DFT results

polar o-HfO2 co-doped on the cation sublattice with Ca (6.25%) and Nb (12.5%), cell relaxed to zero stress, single Hf26Nb4Ca2O64 SQS, all units switched together via the tetragonal structure / r²SCAN (remark: the same calculation in r2SCAN+rVV10 missed its lab check; the tetragonal structure is distorted; real films switch at far lower fields) / ideal coercive field from the steepest point of the switching energy profile, forward: 13.9 MV/cm / intrinsic coercive field from max. dE/dP along the path, backward switching: 14.5 MV/cm
polar orthorhombic (Pca21) HfO2 with La on 6.25% of the cation sites and Ta on 6.25% of the cation sites, (001) film at 0% biaxial strain, one quasi-random Hf28La2Ta2O64 cell, uniform polarization reversal with oxygen crossing the cation planes, through Pbcm / LDA (remark: the same calculation in r2SCAN+rVV10 missed its lab check; real films switch at far lower fields) / ideal coercive field from the steepest point of the switching energy profile, forward: 18.5 MV/cm / intrinsic coercive field from max. dE/dP along the path, backward switching: 18.1 MV/cm
polar orthorhombic (Pca21) HfO2 with Sc on 12.5% of the cation sites and compensating vacancies on 3.12% of the O sites, (001) film at +2% biaxial strain, one quasi-random Hf28Sc4O62 cell, uniform polarization reversal with oxygen crossing the cation planes, through Pbcm / LDA (remark: the same calculation in r2SCAN+rVV10 missed its lab check; includes an atom's hop to another site; real films switch at far lower fields) / ideal coercive field from the steepest point of the switching energy profile, forward: 16.4 MV/cm / intrinsic coercive field from max. dE/dP along the path, backward switching: 17.5 MV/cm
wurtzite AlN with 12.5% Be and 12.5% Ti on the cation sublattice, zero stress, single Al36Be6Ti6N48 SQS, homogeneous polarization switching via the nonpolar h-BN-like phase / r²SCAN (remark: the same calculation in r2SCAN+rVV10 missed its lab check; real films switch at far lower fields) / ideal coercive field from the steepest point of the switching energy profile, forward: 19.5 MV/cm / intrinsic coercive field from max. dE/dP along the path, backward switching: 19.8 MV/cm
wurtzite ZnO:Al with 8.33% cation-site substitution and 4.17% of cation sites vacant for charge compensation, zero stress, single Zn42Al4O48 SQS, homogeneous polarization switching via the nonpolar h-BN-like phase / LDA (remark: the same calculation in r2SCAN+rVV10 missed its lab check; real films switch at far lower fields) / ideal coercive field from the steepest point of the switching energy profile, forward: 17.6 MV/cm / intrinsic coercive field from max. dE/dP along the path, backward switching: 16.4 MV/cm
noncentrosymmetric orthorhombic Pca2₁ polymorph of Hf0.5Zr0.5O2, (011) layer under equibiaxial strain of -3%, one Hf16Zr16O64 special quasi-random cell, domain-wall-free switching with interchange of spacer and polar sublayers / GGA-PBEsol (remark: the same calculation in r2SCAN+rVV10 missed its lab check; real films switch at far lower fields) / ideal coercive field from the steepest point of the switching energy profile, forward: 11.0 MV/cm / intrinsic coercive field from max. dE/dP along the path, backward switching: 11.0 MV/cm
wurtzite AlN with 12.5% In and 12.5% Y on the cation sublattice, zero stress, single Al36In6Y6N48 SQS, homogeneous polarization switching via the nonpolar h-BN-like phase / r²SCAN (remark: the same calculation in r2SCAN+rVV10 missed its lab check; real films switch at far lower fields) / ideal coercive field from the steepest point of the switching energy profile, forward: 29.9 MV/cm / intrinsic coercive field from max. dE/dP along the path, backward switching: 29.7 MV/cm
vacancy-compensated La-doped Pca2₁ ZrO2, La on 6.25% of cation sites and vacancies on 1.56% of O sites, ε = 0% (biaxial), (111) film, Zr30La2O63 SQS supercell, uniform P reversal along the tetragonal-mediated path / GGA-PBEsol (remark: the same calculation in r2SCAN+rVV10 missed its lab check; real films switch at far lower fields) / ideal coercive field from the steepest point of the switching energy profile, forward: 8.8 MV/cm / intrinsic coercive field from max. dE/dP along the path, backward switching: 3.4 MV/cm